First-principles data

r2SCAN run on amorphous InGaZnO4 quenched at 270 K/ps, In atom (bonded to 6 O; 2.74 Å from the defect) at interstitial H (charge +1; as a hydroxyl; nearest metals Ga at 2.4 Å, Zn at 2.6 Å, Ga at 2.6 Å, In at 2.7 Å and In at 2.7 Å) (remark: such values missed their lab check, which had only other elements; a learned potential made the glass) finished: indium-115 quadrupolar coupling C_Q = -148 MHz, quadrupolar asymmetry parameter ηQ = 0.83